First-principles data

An O interstitial defect complexed with a substitutional Pt dopant in Si (charge +1, spin 1/2, about Cs symmetry, nucleus: Si with 4 Si at 2.35 to 2.36 Å, 5.84 Å from the atom with the most spin, mean of 2 alike) was studied in PBEsol on HSE06 geometries (remark: probably depends on the cell's size; the isotropic part lacks core polarization), where its ²⁹Si isotropic hf coupling (A$_{xx}$ + A$_{yy}$ + A$_{zz}$)/3 equals -7.89 MHz and its anisotropic ²⁹Si hyperfine constant b (A∥ = a + 2b) equals -2.75 MHz.
A H interstitial defect complexed with a Si-site vacancy in sinoite (Si$_2$N$_2$O) (charge -2, spin 1/2, about C1 symmetry, nucleus: Si with 3 N at 1.63 to 1.77 Å and 1 O at 1.67 Å, 4.58 Å from the atom with the most spin) was studied in r2SCAN on HSE06 geometries (remark: the isotropic part lacks core polarization), where its ²⁹Si isotropic hf coupling (A$_{xx}$ + A$_{yy}$ + A$_{zz}$)/3 equals -8.63 MHz and its anisotropic ²⁹Si hyperfine constant b (A∥ = a + 2b) equals -1.10 MHz.
Within r2SCAN on HSE06 geometries, a B dopant on a C site complexed with a B dopant on a C site in 4H-SiC (4H polytype, charge -1, spin 1/2, on the quasi-cubic site of C and the quasi-cubic site of C, about Cs symmetry, nucleus: Si with 3 C at 1.89 to 1.91 Å and 1 B at 1.92 Å, 1.92 Å from the atom with the most spin, mean of 2 alike) (remark: the isotropic part lacks core polarization) is found to have a ²⁹Si isotropic hf coupling (A$_{xx}$ + A$_{yy}$ + A$_{zz}$)/3 of 16.0 MHz and an anisotropic ²⁹Si hyperfine constant b (A∥ = a + 2b) of 0.51 MHz.
Within DD-PBE0 on HSE06 geometries, a P dopant on a Si site complexed with a C dopant on a N site in beta-Si$_3$N$_4$ (charge +1, spin 1/2, on the N site with 3 Si at a mean 1.73 Å, about Cs symmetry, nucleus: Si with 3 N at 1.72 to 1.73 Å and 1 C at 1.84 Å, 1.84 Å from the atom with the most spin, mean of 2 alike) (remark: the isotropic part lacks core polarization) is found to have a ²⁹Si isotropic hf coupling (A$_{xx}$ + A$_{yy}$ + A$_{zz}$)/3 of 33.4 MHz and an anisotropic ²⁹Si hyperfine constant b (A∥ = a + 2b) of 0.93 MHz.
A H interstitial defect complexed with a C dopant on a Si site in zinc-blende SiGe (an ordered alloy, charge 0, spin 1/2, about C3v symmetry, nucleus: Si with 4 Ge at 2.39 to 2.40 Å, 5.81 Å from the atom with the most spin, mean of 3 alike) was studied in PBEsol on HSE06 geometries (remark: the isotropic part lacks core polarization), where its ²⁹Si isotropic hf coupling (A$_{xx}$ + A$_{yy}$ + A$_{zz}$)/3 equals -26.7 MHz and its anisotropic ²⁹Si hyperfine constant b (A∥ = a + 2b) equals -2.57 MHz.
Within hybrid DFT (HSE06), a Na interstitial defect in α-quartz SiO$_2$ [P3$_2$21, #154] (charge 0, spin 1/2, about C1 symmetry, nucleus: Si with 4 O at 1.69 to 1.76 Å, with the most spin) (remark: this charge is never the stable one; the isotropic part lacks core polarization) is found to have a ²⁹Si isotropic hf coupling (A$_{xx}$ + A$_{yy}$ + A$_{zz}$)/3 of -1149 MHz and an anisotropic ²⁹Si hyperfine constant b (A∥ = a + 2b) of -42.6 MHz.